First-principles data

In2 O9 Sc4 [P-3c1], scandium vacancy, Wyckoff position 4d (1/3, 2/3, 0.31), most favorable growth conditions for the defect by r2SCAN with HSE06 band edges → formation energy with Fermi level at valence band top (charge +3) 2.60 eV, formation energy with Fermi level at valence band top (charge +2) 3.15 eV, formation energy with Fermi level at valence band top (charge +1) 4.38 eV, formation energy with Fermi level at valence band top (charge 0) 5.92 eV, formation energy with Fermi level at valence band top (charge -1) 7.34 eV, formation energy with Fermi level at valence band top (charge -2) 8.57 eV
orthorhombic silver indium sulfide, native sulfur interstitial, at the chemical potential limit most favorable to the defect by r2SCAN with HSE06 band edges → formation energy with Fermi level at valence band top (charge +1) 0.84 eV, formation energy with Fermi level at valence band top (charge 0) 1.29 eV, formation energy with Fermi level at valence band top (charge -1) 3.40 eV, formation energy with Fermi level at valence band top (charge -2) 4.80 eV